Calculated properties

GFN1-xTB (tight binding) run on Mo4S5Se3 (Pm), -0.8% biaxial strain in the (001) plane finished: electron effective mass = 0.94 m₀
DFT-PBEsol run on ZnGaAlO4 (R3m), +3.38% shear strain between [11-20] and [1-100] finished: electron effective mass = 0.26 m₀
DFT-PBEsol run on ScInAl2O6 (R3) finished: electron effective mass = 0.41 m₀
DFT-PBEsol run on Au3AsSe3 (R3c) finished: electron effective mass = 0.21 m₀
mBJ run on Ba3Ti2SnO9 (Cm) (remark: doubtful) finished: electron effective mass = 1.98 m₀
PBE+D3(BJ) run on Al2PAs (R3m) finished: electron effective mass = 0.32 m₀
PBEsol+D3 run on InGa5N6 (R3) finished: electron effective mass = 0.14 m₀
DFT-PBEsol run on A-type Gd2O3, -3% uniaxial strain along [11-20] (remark: doubtful) finished: electron effective mass = 2.93 m₀
GLLB-SC run on HfO2 (P21/c), on the lattice of TiO2 (remark: doubtful) finished: electron effective mass = 1.06 m₀
DFT-PBEsol run on YScInN3 (P3m1) finished: electron effective mass = 0.46 m₀
r²SCAN+rVV10 run on HfZr3Se8 (P-4m2) finished: electron effective mass = 0.54 m₀
DFT-PBE run on Ga3Al2P2As3 (R3m) finished: electron effective mass = 0.07 m₀
optB88-vdW run on W2Mo2S3Se5 (Cm) (remark: doubtful) finished: electron effective mass = 0.61 m₀
DFT (LDA) run on Ca2ZrGeO6 (Amm2) finished: electron effective mass = 0.42 m₀
PBE+U run on KScZr2O6 (Pmm2) finished: electron effective mass = 0.89 m₀
PBE+D3(BJ) run on ZnGeO3 (C2/c), +2.4% uniaxial strain along [001] finished: electron effective mass = 0.29 m₀